A C atom (in C5H7O2; bonded to O and 2 C; one of 2 alike) of reacted acetylacetone (enol) (split into C5H7O2 (on In) and H (on O)) on fluorinated (111) surface of cubic bixbyite In₂O₃ with 3.4 bridging F atoms per nm² (coverage 0.56 per nm²) was studied in r2SCAN ΔSCF on r2SCAN+rVV10 geometries (remark: not checked against measurements; other products may be lower), where its core-electron binding-energy shift of C 1s relative to C bonded to O and 2 C in Hacac vapour, C–O 1.25 Å, C–C 1.43 to 1.50 Å equals -0.56 eV, its initial-state part of the C 1s shift (relative to C bonded to O and 2 C in gaseous Hacac, C-O 1.25 Å, C-C 1.43 to 1.50 Å) equals 0.78 eV and its final-state (screening) part of the C 1s shift (relative to C bonded to O and 2 C in gaseous Hacac, C-O 1.25 Å, C-C 1.43 to 1.50 Å) equals -1.34 eV.

An O atom (bonded to 1 In, 1 Ga and 1 Zn at 1.82 to 2.09 Å) in amorphous In-Ga-Zn oxide (In:Ga:Zn = 2:1:3) (defect-free, quenched sample 7) was studied in LAK on r2SCAN geometries (remark: such values missed their lab check; a learned potential made the glass), where its nuclear quadrupole coupling constant C_Q of ¹⁷O equals 4.47 MHz.

Within ωB97X-D3(BJ), the gas-phase reaction of IrCl₃ with H₂O giving the oxidative-addition product IrH(OH)Cl₃ is found to have a distance in the product between the formerly bonded O and H atoms of 2.52 angstrom, a product Mayer bond order for the broken oxygen–hydrogen bond of 0.02, a length of the newly formed Ir–O bond in the product of 1.88 angstrom, an Ir–O Mayer bond order in the product (new bond) of 1.08, a length of the newly formed Ir–H bond in the product of 1.53 angstrom and an Ir–H Mayer bond order in the product (new bond) of 0.93.

Within HSE06 ΔSCF on r2SCAN geometries, an In atom (neighbours O at 2.14, 2.21, 2.21, 2.21, 2.28 and 2.29 Å; nearest metal Ga at 3.05 Å; 3.4 Å from the defect) at interstitial H (charge +1; as a hydroxyl; nearest metals Zn at 2.3 Å, Ga at 2.5 Å, In at 2.6 Å, In at 3.4 Å and In at 3.4 Å) in a-InGaZnO (In:Ga:Zn = 4:1:1) (remark: not checked against measurements; a learned potential made the glass; includes a lasting rearrangement of the glass; without the cell's charged background, about 0.2 eV higher per unit of positive charge) is found to have a XPS chemical shift ΔE_b of the In 3d level relative to its mean in the defect-free film of 0.10 eV.

Within HSE06 on r2SCAN geometries, an O atom (bonded to 3 Ga; 3.45 Å from the defect) at interstitial H (charge -1; as H on metal; nearest metals Ga at 1.7 Å, Zn at 1.9 Å, Zn at 2.6 Å, Ga at 3.1 Å and Ga at 3.3 Å) in a-InGaZnO (In:Ga:Zn = 1:4:1) (remark: such values missed their lab check; a learned potential made the glass; usually not the lowest form at this charge) is found to have a nuclear quadrupole coupling constant C_Q of ¹⁷O of 5.28 MHz.

N on O's site in rutile SnO2 (space group P42/mnm) (charge -1, C2v symmetry) was studied in RPBE at r2SCAN's lattice, where its average distance between the defect N atom and 3 neighboring Sn atoms equals 2.010 angstrom.

Within r2SCAN on HSE06 geometries, a hydrogen interstitial complexed with a titanium-for-hafnium substitution in Hf1 O4 Zr1 (space group Pc, No. 7) (polar orthorhombic phase, Hf and Zr in alternate (001) planes, charge -3, spin 1, about C1 symmetry, nucleus: Hf with 7 O at 2.06 to 2.23 Å, 3.47 Å from the atom with the most spin) is found to have a spin density integrated over the atom's Voronoi cell of 0.009 electrons.

the gas-phase reaction of Ru(PF₃)₄ with CH₄ giving the oxidative-addition product RuH(CH₃)(PF₃)₄ was studied in PBE0-D3(BJ)//ωB97X-D3(BJ) (remark: the same calculation in ωB97M-V missed its lab check on transition metals' reaction enthalpies), where its Δ_rH(298 K) equals -68.4 kJ/mol.

An In atom (bonded to 6 O; to 5 O without the defect; 2.42 Å from the defect) at interstitial H (charge -1; as a hydroxyl; nearest metals In at 2.4 Å, In at 2.5 Å, In at 2.5 Å, In at 2.9 Å and Ga at 3.2 Å) in amorphous In-Ga mixed oxide with a molar In-to-Ga ratio of 2:1 was studied in LAK on r2SCAN geometries (remark: such values missed their lab check, which had only other elements; a learned potential made the glass; it may ionize in a larger cell; metals trap two of the electrons, and in HSE06 such forms are almost never as stable as charge +1; includes a lasting rearrangement of the glass), where its indium-115 quadrupolar coupling C_Q equals 214 MHz.

Within HSE06 hybrid DFT, interstitial H near the interface of SiO2 on GaN(1-100) (5.3 Å into the GaN from interface 1, bonded to 1 N at charge +1, bonded to 3 Ga at charge -1) (remark: one site in one model) is found to have a net magnetic moment (spin only) in charge state 0 of 1 μ_B, a net atomic charge on the H atom from IAO population analysis, charge state 0 of 0.05 e and a Hirshfeld spin population of the most spin-polarized atom, H, charge state 0 of 0.35 μ_B.

Within optB88-vdW//rev-vdW-DF2, the ALD surface step BH₃* + F* → BH₂* + HF* on Mo(321) with 10.8 nm⁻² of preadsorbed F (1.11 nm² cell) (remark: the same calculation in rev-vdW-DF2 missed its lab check on clean surfaces' barriers; the layer rearranges into a higher form than its reference, and a lower one may exist) is found to have a barrier height from the separately adsorbed reactants of 1.36 eV.

a free-standing (0001)-cut membrane of corundum-structured Al₂O₃ (R3̄c) comprising 7 cationic layers (indexed on a 4.8 × 4.8 × 13.0 Å cell, 2×2 cell, bare, doped with 1 In for Al per 78 Å² cell, dopants in the outermost cation layer) was studied in one-shot HSE06 on r2SCAN+rVV10 orbitals and geometries (remark: the same calculation in r2SCAN+rVV10 missed its lab check), where its E_seg(In) vs. slab center, negative means segregation is favored equals -0.679 eV per In.

Within HSE06//r2SCAN+rVV10, structurally rearranged amorphous SiO₂ carrying free OH groups after adsorbing 2.8 HCl molecules per square nanometer (1.45 nm² cell) (remark: a rebuilt layer, which a real surface needn't reach; one patch of a glass that a learned potential made) is found to have a shift of the vacuum level from the unmodified surface, relative to the potential deep in the slab of 0.32 eV.

Within a mean-field microkinetic model on RPBE//rev-vdW-DF2 (worse than guessing on published processes), thermal ALD of Rh on Rh(100) from RhCp(CO)2, then O2 (doses: 10 Pa for 2 s then 100 Pa for 10 s, with 5 s purges) (remark: this model missed its lab check; the precursor already loosens a ligand as it lands; the model has no sink for the precursor's carbon, so any that stays limits growth; no sign that the precursor is stable; saturation is unsure, as dense layers rebuild the surface; near this end, the outcome rests on a by-product's vapour pressure, which is very unsure) is found to have a T_max of the ALD window (temperature scan from 50 to 400 °C) of 375 °C.

Within ωB97X-D3(BJ), the gas-phase ScH₂Br···AlH₃ adduct formed prior to ligand exchange to ScH₃ and AlH₂Br (singlet) is found to have a Sc–Br separation for the bond that undergoes scission in the reaction of 2.42 angstrom, a MBO(Sc–Br) for the bond broken during the reaction of 1.07, an Al–H separation for the bond that undergoes scission in the reaction of 1.72 angstrom, a MBO(Al–H) for the bond broken during the reaction of 0.50, a r_Sc–H (bond formed during the reaction) of 1.97 angstrom and a Sc-H Mayer bond order (bond formed by the reaction) of 0.46.

a single Al adatom on W(110) with both in-plane lattice constants reduced by 3% was studied in r2SCAN+rVV10 (remark: not checked against measurements), where its minimum activation energy for surface diffusion by hopping equals 0.574 eV.

the CH₃C adlayer on the Al-terminated Ni₂Al₃(101̄1) surface (1.21 nm² cell) was studied in rev-vdW-DF2 (remark: the surface itself rearranges), where its work function at a coverage of 9.1 per nm² equals 3.95 eV and its average Bader charge per adsorbate at a coverage of 9.1 nm⁻² equals -1.98 e.

The 13 O atoms (those within 4 Å of the defect) at an O vacancy (charge 0; the missing O was bonded to 1 In, 1 Ga and 2 Zn; nearest metals Ga at 1.4 Å, Zn at 1.6 Å, Zn at 1.7 Å, In at 2.7 Å and Zn at 3.3 Å) in amorphous In-Ga-Zn oxide (In:Ga:Zn = 5:1:6) was studied in r2SCAN meta-GGA (remark: not checked against measurements; a learned potential made the glass), where its mean initial-state chemical shift in O 1s binding energy with respect to the same sites in the defect-free host equals 0.01 eV.

gaseous S(OEt)2 (name: diethoxosulfur) was studied in binary-encounter-Bethe (BEB) theory on G0W0 levels//ωB97X-D3(BJ) (remark: not checked against measurements), where its electron energy E_max at peak ionization cross section equals 77 eV.

Within HSE06-D3(BJ)//r2SCAN+rVV10, the reaction Zn* + 2 F* + TMEDA(g) → ZnF2(TMEDA)(g) (TMEDA = tetramethylethylenediamine) at the added Zn atom (originally bonded to 5 F) on ZnF₂(110) with one added ZnF₂ unit (1.65 nm² cell) (remark: not checked against measurements) is found to have an overall reaction energy, normalised to the number of atoms removed of 0.39 eV.

Interstitial Ta in wurtzite GaN (space group P63mc) (charge +3, no free-carrier scattering, 1e20 defects/cm³, averaged over directions) was studied in PBEsol (partly with r2SCAN force constants) + T-matrix and Boltzmann transport (remark: the same calculation in r2SCAN missed its lab check on dopants that give free carriers; the defect's scattering is probably a little low; rough, as a distortion around the defect is nearly unstable), where its phonon thermal conductivity at 300 K with mean free paths limited to 20 nm by boundary scattering equals 11.8 W/(m·K), its phonon thermal conductivity at 300 K with mean free paths limited to 100 nm by boundary scattering equals 20.1 W/(m·K) and its phonon thermal conductivity at 300 K with mean free paths limited to 1000 nm by boundary scattering equals 28.8 W/(m·K).

Ti(N(CH₃)₂)4 on an Si/Ti-terminated Ti₅Si₃(0001) slab was studied in optB88-vdW//rev-vdW-DF2 (remark: the same calculation in rev-vdW-DF2 missed its lab check on binding energies), where its adsorption free energy in the harmonic approximation at 200 °C and 10 Pa equals -1.44 eV, its adsorption free energy in the harmonic approximation at 300 °C and 10 Pa equals -1.06 eV and its adsorption free energy in the harmonic approximation at 400 °C and 10 Pa equals -0.68 eV.

The reaction YI3* → Y vacancy + YI3(g) at a top Y atom (originally bonded to 3 O and 3 F) on surface-fluorinated bixbyite Y₂O₃(111) (F coverage: 3.1 atoms/nm²) (1.94 nm² cell) was studied in rev-vdW-DF2//r2SCAN+rVV10 (remark: not checked against measurements; a state may be metastable), where its etch product desorption energy equals 7.45 eV.

Within r2SCAN-D4//ωB97X-D3(BJ), the gas-phase protolysis TaH3Cp2 + N2H4 → TaH3(NH2NH)Cp + CpH (remark: the same calculation in ωB97M-V missed its lab check on transition metals' reaction enthalpies) is found to have a Δ_rH(298 K) of 80.0 kJ/mol.

Within vdW-DF2, W(NtBu)2(NMe2)2 adsorbed on bare Ta(110) (coverage 0.81 per nm², intact) (remark: the same calculation in r2SCAN+rVV10 missed its lab check; at best metastable, as a reacted form is lower in r2SCAN+rVV10) is found to have a binding energy to the surface (negative if bound) of -2.50 eV.

An O atom (bonded to 4 Zn; 3.25 Å from the defect) at interstitial H (charge +1; as a hydroxyl; nearest metals Zn at 2.2 Å, Ga at 2.5 Å, Zn at 2.5 Å, Zn at 2.9 Å and Ga at 3.0 Å) in amorphous Ga-Zn mixed oxide with a molar Ga-to-Zn ratio of 1:2 was studied in r2SCAN meta-GGA (remark: such values missed their lab check; a learned potential made the glass), where its nuclear quadrupole coupling constant C_Q of ¹⁷O equals 3.14 MHz and its asymmetry η_Q of the quadrupole coupling tensor equals 0.62.

A surface Ti atom (bonded to 5 N, and to O of the adsorbate; 0.1 Å below the adsorbate-free surface's top heavy atom; one of 3 alike) beside intact adsorbed Si(OEt)4 on bare TiN(100) (coverage 0.86 per nm²) was studied in PBEsol ΔSCF on r2SCAN+rVV10 geometries (remark: its lab check passed, but had no case like this), where its Ti 2p3/2 relative binding energy (substrate line set to zero) equals 0.11 eV.

B on Si's site next to interstitial O in 4H-SiC (space group P63mc) (4H polytype, charge -1, Cs symmetry, local vibrational mode: the 5th highest of 5, mainly a stretch of C-B, in a phonon gap) was studied in r2SCAN meta-GGA (remark: its lab check passed, but had no case like this), where its harmonic vibrational frequency equals 656 1/cm, its harmonic vibrational frequency with the defect's ¹¹B replaced by ¹⁰B equals 670 1/cm and its harmonic frequency with ¹³C replacing one ¹²C atom 1.75 Å from the defect's B equals 650 1/cm.

Within r2SCAN-D4/SMD//B3LYP-D4, the aqueous cleavage of the Ti-O bond of TiF₃-OSi(OH)₃ (a cluster model of a silicate of Ti) by water (3 further explicit waters, in pure water, hydrolysis) (remark: this method missed its lab check; the change with temperature is unreliable; rough, as its top isn't a saddle; the metal has fewer neighbors than in many solids, so may react far more easily than its film; the metal may hold too few waters; ωB97M-V's barriers on metals are below measured ones; forms with a further bridge, which can be much lower, were left out) is found to have a log10 of the per-bond transition state theory rate in s⁻¹ at 80 °C in pure H2O of 7.1 and a log10 of the per-bond transition state theory rate in s⁻¹ at 160 °C in pure H2O of 8.4.

Within r2SCAN+rVV10//rev-vdW-DF2, the splitting of surface-bound SiH₃Cl into adsorbed SiH₂Cl and one hydrogen adatom on the silicon-terminated (110) face of Mo₃Si precovered with 8.9 chlorine atoms per square nanometer (1.35 nm² cell) (remark: the same calculation in rev-vdW-DF2 missed its lab check on clean surfaces' barriers; the saddle has no imaginary mode on a rigid slab; the layer rearranges into a higher form than its reference, and a lower one may exist; DFT didn't follow the whole path) is found to have a reaction barrier measured from the adsorbed reactant of 1.23 eV, an E_a of the reverse step, with the products adsorbed apart as the reference of 0.56 eV and a transition-state energy relative to the gas-phase reactant of 0.90 eV.

Within r2SCAN meta-GGA, a Zn atom (bonded to 5 O; 3.68 Å from the defect) at interstitial H (charge -1; as H on metal; nearest metals Zn at 1.6 Å, Ga at 2.2 Å, Ga at 2.6 Å, Ga at 3.0 Å and Zn at 3.1 Å) in a-InGaZnO (In:Ga:Zn = 1:1:4) (remark: not checked against measurements; a learned potential made the glass; usually not the lowest form at this charge; includes a lasting rearrangement of the glass; without the cell's charged background, about 0.2 eV higher per unit of positive charge; with the core hole its sign may differ) is found to have a Zn 1s binding energy shift in the initial-state approximation, relative to the Zn mean in the pristine film of 0.15 eV and an initial-state contribution to the Zn 1s binding energy shift, referenced to the same atom with no defect present of 0.04 eV.

gaseous MnMe(CO)3 (name: tricarbonyl(methyl)manganese) was studied in binary-encounter-Bethe (BEB) theory on G0W0 levels//ωB97X-D3(BJ) (remark: not checked against measurements; a ground state's spin is unsure), where its total electron impact ionisation cross-section at 70 eV equals 16.2 Å², its total electron impact ionisation cross-section at 100 eV equals 16.5 Å², its total electron impact ionisation cross-section at 200 eV equals 14.1 Å², its total electron impact ionisation cross-section at 500 eV equals 8.87 Å² and its total electron impact ionisation cross-section at 1000 eV equals 5.54 Å².